First-principles data

Formula & Space group & Theory & Result \\
\hline
In2AlGaP2As2 & Cmm2 & HSE06 & crystal density 4.627 g/cm^3; average nearest-neighbor distance ⟨dNN⟩ 2.455 angstrom \\
Hf2ReS5Te & Cm & r²SCAN+D3(BJ) & crystal density 7.188 g/cm^3; average nearest-neighbor distance ⟨dNN⟩ 2.472 angstrom; cell parameter a 18.62 angstrom; b-axis length 3.476 angstrom; c 5.939 angstrom; cell angle beta (conventional cell) 92.82 deg \\